Computed values

InSn in No. 59, (001) surface, 6.7 Å film by GGA-PBEsol => calculated VBM–CBM gap 0.0 eV [observed: bulk InSn (phase not stated): band gap 0 eV (a metal, no gap)]
LiBS2 (lithium metathioborate) in No. 122 by RS-DDH => calculated VBM–CBM gap 3.7 eV
CaNi2F6 in C2/m by r²SCAN => calculated VBM–CBM gap 3.3 eV
Zr2GaN in No. 160, (11-20) surface, 6.4 Å film by r²SCAN+SOC => calculated VBM–CBM gap 0.0 eV
HfTiSe4 in No. 74, (110) surface, 5.2 Å film by r²SCAN => calculated VBM–CBM gap 1.0 eV
In2Ga2S3Se3 in No. 5, (100) surface, 19.0 Å film by vdW-DF-cx => calculated VBM–CBM gap 0.4 eV
TiNiAl2 in Cmcm, (001) surface, 9.4 Å film by HSE => calculated VBM–CBM gap 0.0 eV
InGaSb2 in No. 26, (010) surface, 7.7 Å film by r²SCAN => calculated VBM–CBM gap 0.7 eV [observed: bulk Ga0.5In0.5Sb (alloy, F-43m): band gap 0.43 eV]
CaCu3 in R-3m, (11-20) surface, 8.2 Å film by optB88-vdW => calculated VBM–CBM gap 0.0 eV
Au2AgZn in P4/mmm, (110) surface, 8.3 Å film by HSE12s => calculated VBM–CBM gap 0.0 eV
SiSn in No. 69 by r²SCAN+SOC => calculated VBM–CBM gap 0.0 eV
Y6AsSb5 in No. 12, (010) surface, 19.3 Å film by HSE => calculated VBM–CBM gap 0.0 eV
Ag2CdBr4 in No. 42 by HSE => calculated VBM–CBM gap 3.1 eV
La2AgSi3 in No. 187 by HSE => calculated VBM–CBM gap 0.0 eV
TiRhGe, (11-20) film, about 9 Å thick (on the ordered crystal's own axes), with Ir for the outermost Rh by HSE => calculated VBM–CBM gap 0.0 eV
YScPd2Ga2 in No. 164, (11-20) surface, 6.6 Å film by r²SCAN => calculated VBM–CBM gap 0.0 eV
PbSe (lead monoselenide) in No. 194, (10-10) surface, 7.3 Å film by r²SCAN+rVV10 => calculated VBM–CBM gap 0.9 eV [observed: bulk PbSe (halite, Fm-3m): band gap 0.27 eV]
InGa2BAs4 in No. 8, (010) surface, 5.9 Å film by HSE => calculated VBM–CBM gap 0.6 eV
K4AgCl5 in No. 79, (110) surface, 13.5 Å film by HSE => calculated VBM–CBM gap 4.4 eV
Hf4NbC2N3 in No. 8 by HSE => calculated VBM–CBM gap 0.0 eV
ScHf2Zr4 in No. 166, (0001) surface, 17.9 Å film by r²SCAN => calculated VBM–CBM gap 0.0 eV
WGe2 in Pnma, (001) surface, 8.5 Å film by GGA-PBEsol => calculated VBM–CBM gap 0.0 eV
Rb2LiTiCl6 in No. 164 by PBEsol+DMFT => calculated VBM–CBM gap 0.9 eV
RuNi3Cu2 in No. 156, (11-20) surface, 5.1 Å film by HSE => calculated VBM–CBM gap 0.0 eV
Sc3RuPd2 in No. 123, (101) surface, 9.2 Å film by AM05 => calculated VBM–CBM gap 0.0 eV
SrScAgTe3 in No. 11, (010) surface, 8.5 Å film by GGA-PBEsol => calculated VBM–CBM gap 1.1 eV
Cu3Al4 in No. 166 by optB88-vdW => calculated VBM–CBM gap 0.0 eV
SrPdAuSi2 in No. 119, (100) surface, 6.5 Å film by GAM => calculated VBM–CBM gap 0.0 eV
IrPt3 in No. 129, (100) surface, 4.1 Å film by HSE => calculated VBM–CBM gap 0.0 eV
YWN3 in No. 26 by GGA-PBEsol => calculated VBM–CBM gap 1.5 eV
TaMnTe2 in P21/c, sheet, 1 layer by HSE06+D3(BJ) => calculated VBM–CBM gap 0.0 eV
CsSr2O6I in No. 146 by HSEsol => calculated VBM–CBM gap 4.2 eV